DFT results

vapor-phase protolysis MoO2F2 + (CH3)2NNH2 -> MoO2(CH3N(CH3)NH)F + HF by ωB97M-V//ωB97X-D3(BJ) => quantum tunnelling correction factor at 100 °C from the Eckart model for the highest transition state 1, quantum tunnelling correction factor at 200 °C from the Eckart model for the highest transition state 1, quantum tunnelling correction factor at 300 °C from the Eckart model for the highest transition state 1, quantum tunnelling correction factor at 400 °C from the Eckart model for the highest transition state 1
gas-phase conversion of RuH2(PF3)4 to RuHCl(PF3)4 via protonolysis by HCl with release of H2 by ωB97M-V//ωB97X-D3(BJ) (ωB97X-V for some structures) => quantum tunnelling correction factor at 100 °C from the Eckart model for the highest transition state 1, quantum tunnelling correction factor at 200 °C from the Eckart model for the highest transition state 1, quantum tunnelling correction factor at 300 °C from the Eckart model for the highest transition state 1, quantum tunnelling correction factor at 400 °C from the Eckart model for the highest transition state 1